cubic GaAs (F-43m, #216), Ni substituting for Ga at the Ga core of a 30° Shockley partial, Burgers vector 1/6⟨112⟩, line along ⟨110⟩, glide plane (111), core structure: glide set, with its core atoms paired along the line, one defect per 16.0 Å of line | r²SCAN | distance between Ni and its closest neighboring atom at the core, charge 0 2.28 Å | q_Löwdin(Ni) at the dislocation core, defect charge q = 0 0.68 e | m_Hirshfeld(Ni) at the dislocation core, q = 0 0.78 μ_B | separation between the most favourable binding site and the centre of the dislocation core in charge state 0 0.7 Å | percentage excess in Voronoi volume, in the pristine core, at its preferred site in charge state 0 -0.4 %
excess Ni atom in non-crystalline La2O3, net charge +1, mean of per-cell minimum-energy sites | r²SCAN (remark: this method missed its lab check; a learned potential made the glass) | shortest Ni–X distance (X = any atom) 1.86 Å
cubic Pt (Fm-3m, #225), substitutional Ni on the Pt site at the 1/2⟨110⟩ 60° dislocation, slip vector 1/2⟨110⟩ on (111), line sense along ⟨110⟩, one defect per 8.3 Å of dislocation length | GGA-PBEsol | nearest-neighbor distance of Ni in the bulk 2.73 Å | Löwdin charge of Ni in the bulk 0.40 e | local magnetic moment of Ni in the bulk host (Hirshfeld partitioning) 0.61 μ_B